DFT results

1. PdCoBr<sub>4</sub>, 2D slab, on the lattice of CoNiBr4: optB86b-vdW net magnetization 0.48 Bohr magnetons per atom
2. Co3Al2GeO8 [Imm2]: r2SCAN net magnetization 0.21 Bohr magnetons per atom